DFT results

* Ni atom inserted into amorphous Al3O3N, EF at midgap: PBEsol on r2SCAN geometries (remark: not checked against measurements; a learned potential made the glass) lowest-energy charge state 0.00 e
* interstitial H in amorphous In-Ga-Zn oxide (In:Ga:Zn = 2:1:1), 171-atom sample no. 3, Fermi level at the conduction band minimum, against ½H2: HSE06 (remark: a learned potential made the glass; the activation energy is too high, to judge by measurements) formation energy of the most stable site plus percolation barrier for migration, charge +1 0.12 eV